DFT results

We ran harmonic transition-state theory on r²SCAN+rVV10//rev-vdW-DF2 on the reaction MoO2(acac)2* + O* → MoO2(acac)* + CH3C(O)2CHC(CH3)O* on Mo(110) (acac: acetylacetonate) (remark: the same calculation in rev-vdW-DF2 missed its lab check on barriers; the saddle has no imaginary mode on a rigid slab) and found that its log10 of the site-normalized forward rate constant in s⁻¹ at unit coverages, 200 °C is -5.8, its log10 of the site-normalized forward rate constant in s⁻¹ at unit coverages, 300 °C is -2.6, its log10 of the site-normalized forward rate constant in s⁻¹ at unit coverages, 400 °C is -0.4 and its log10(k_rev/s⁻¹) at 300 °C, per site at unit coverages is -4.2.
We ran transition-state theory on r²SCAN+rVV10 on the reaction GaCl3(g) + H* → GaCl2* + HCl(g) (exchange with a surface group; the two bonds swap partners) at a surface Si atom on H/Si(110) (in-plane supercell area 1.25 nm²) (remark: not checked against measurements; a higher saddle may lie on the way; other bonds change too) and found that its log10 r (r in s⁻¹ per free site), from the gas phase at 1 Torr and 400 °C is -4.6, its log10 r (r in s⁻¹ per free site), from the gas phase at 1 Torr and 600 °C is -3.0, its log10 r (r in s⁻¹ per free site), from the gas phase at 1 Torr and 800 °C is -1.9, its log10 r (r in s⁻¹ per free site), from the gas phase at 1 Torr and 1000 °C is -1.2, its log₁₀ of the first-order rate constant for reaction from the adsorbed state, in s⁻¹, at 400 °C is 2.6 and its log₁₀ of the first-order rate constant for reaction from the adsorbed state, in s⁻¹, at 600 °C is 5.0.
When the neutral complex [OsO4] in water (tetrahedral, S = 0) is calculated with B3LYP-D4/C-PCM with no outer waters, the Os–O_oxo distance is 1.704 Å.
We ran r2SCAN meta-GGA on wurtzite Al0.75Sc0.25N doped with Zr (6.25% of cation sites), charge-compensated by cation vacancies (2.08% of cation sites) (zero external stress, random alloy modelled by one Al32Sc12Zr3N48 SQS) and found that its piezoelectrically stiffened longitudinal sound velocity along the c axis is 8.77 km/s.